Q: What does DFT-LDA give for TiO2 (rutile) ((101) film at +2% biaxial strain, space group P1, the ideal rutile cell's axes) (remark: not checked against measurements; its symmetry isn't settled; undoped rutile TiO2 comes out much too soft)?
A: The mean polar off-centring of titanium along the a axis is 0.000 Å, the polar displacement parallel to b averaged over titanium sites is 0.000 Å, the c component of the average Ti polar displacement is 0.000 Å and the ionic polarization calculated from formal charges is 0.1 μC/cm2.

Q: What does r2SCAN (VASP) give for Ge-site Tl substitution at the I3 (T2) fault lying in the (0001) plane of germanium (space group P63/mmc) (net charge -1 e)?
A: The Bader charge of Tl at the site nearest the fault plane is 0.0 e, the d_min(Tl–Ge) at the site closest to the fault plane is 2.581 Å, the distance of the Tl atom from its nominal position when occupying the site nearest the fault plane is 0.02 Å, the Bader charge on Tl in the bulk-like region far from the fault is 0.0 e, the minimum Tl–Ge distance far from the fault plane is 2.586 Å and the distance of the Tl atom from its ideal site in the bulk-like region far from the fault is 0.02 Å.

Q: What does rev-vdW-DF2 give for the band of the antisymmetric N-H stretch of weakly hydrogen-bonded NH2 bonded to Ga (the lower in wavenumber of 2 such; 3 modes per cell) on GaN(0001) surface with 75% of the surface Ga sites terminated by NH2 and 25% by NH3 (in-plane cell area of 1.0 nm²) (remark: the slab has an unscreened polarization field)?
A: The ω_harm (intensity-weighted mean) is 3391 cm-1.

Task: estimate the r²SCAN result for a Zn atom (neighbours O at 1.93, 1.98 and 2.10 Å; nearest metal Ga at 2.84 Å; 1.86 Å from the defect) at an O vacancy (charge +1; the missing O was bonded to 2 Ga and 2 Zn; nearest metals Zn at 1.9 Å, Ga at 2.0 Å, Ga at 2.5 Å, Zn at 2.6 Å and Zn at 3.1 Å) in amorphous GaZnO_x (Ga/Zn = 1/1) (remark: a learned potential made the glass; this form is never the stable one in HSE06).
Answer: local s spin magnetization inside the PAW sphere 0.055 electrons, p-orbital spin population in the atom's PAW sphere 0.051 electrons and nd↑ − nd↓ in the atom's PAW sphere 0.008 electrons